{"formula": "α-Al2O3", "sg": "R-3c", "case": "Ca on Al's site next to La on Al's site, charge 0, spin 1/2, about C1 symmetry, nucleus: O with 4 Al at 1.85 to 1.99 Å, 2.58 Å from the atom with the most spin", "xc": "hybrid DFT (HSE06)", "l = 1 component of the spin population in the atom's PAW sphere [electrons]": 0.018}